First-principles data

BaMgBr4 (I41/a) was studied in r²SCAN+rVV10, where its formation energy equals -2.08 eV/atom.

F$_{6}$KTl$_{2}$Tm (P2$_{1}$/c) was studied in r²SCAN shifted to the HSE06 gap (remark: 4f levels left out), where its onset of direct absorption at 1 per μm equals 5.81 eV, its computed onset above band gap equals 0.05 eV, its onset of direct absorption at 10 per μm equals 5.93 eV, its direct absorption at 589 nm equals 0.00 per μm and its efficiency of an ideal solar cell 0.5 μm thick by direct absorption equals 0.0 %.

Within r2SCAN, MnRh5S (P4/mmm) is found to have a volume of 14.0 Å³/atom.

Within r²SCAN+U shifted to the HSE06 gap, F$_{5}$O$_{7}$V$_{6}$ (P1) is found to have a refractive index at 589 nm (at 31° from a) of 2.29, a refractive index at 589 nm (nearly perpendicular to the ac plane) of 2.50 and a refractive index at 589 nm (at 33° from c) of 3.58.